{"compound": "monoclinic hafnium oxide", "space_group": "No. 14", "system": "Mg(Hf)-Si(Hf) complex, charge -2, C1 symmetry, local vibrational mode: the 2nd highest of 2, mainly a stretch of O-Si", "method": "PBEsol at r²SCAN's lattice", "remark": "its lab check passed, but had no case like this; may lie within the host's longitudinal optical band", "mode frequency (harmonic) [cm-1]": 833}